First-principles data

Formula & Symmetry & measured & Theory & Result \\
\hline
In2GaN2Sb & P3m1 & - & SevenNet-l3i5 (machine-learned potential) & elastic constant C11 112.0 GPa; elastic constant C12 58.64 GPa; elastic constant C13 19.47 GPa; elastic constant C33 65.37 GPa; elastic constant C44 -11.37 GPa \\
CsCl-type potassium iodide & - & KI (B1, Fm-3m): density = 3.13 g/cm³ & GGA-PBE & D_calc 3.375 g/cm^3; average nearest-neighbour interatomic distance 3.757 angstrom; a-axis lattice constant 4.339 angstrom; average nearest-neighbor distance at the 8-coordinate K site 3.757 angstrom \\